DFT results

* intermetallic SrGa3Al4 in P4/mmm: r²SCAN phonon-limited in-plane resistivity ρab at 300 K 13.28 μΩ-cm, c-axis resistivity due to electron-phonon scattering at 300 K 72.95 μΩ-cm, electron-phonon coupling constant λ 0.326, mean free path le of conduction electrons at 300 K 13.16 nm